Simulation summary

Q: What does LAK on r²SCAN geometries give for an In atom (bonded to 5 O; 3.49 Å from the defect) at an O vacancy holding one H (charge -1; as H on metal; the missing O was bonded to 2 In and 1 Ga; nearest metals Ga at 1.7 Å, In at 2.6 Å, Ga at 3.2 Å, Zn at 3.3 Å and In at 3.5 Å) in InGaZnO$_{4}$ (amorphous, low density, 4.75 g/cm³) (remark: such values missed their lab check, which had only other elements; a learned potential made the glass; it may ionize in a larger cell; metals trap two of the electrons, and in HSE06 such forms are almost never as stable as charge +1)?
A: The ¹¹⁵In quadrupolar coupling constant C_Q is -142 MHz.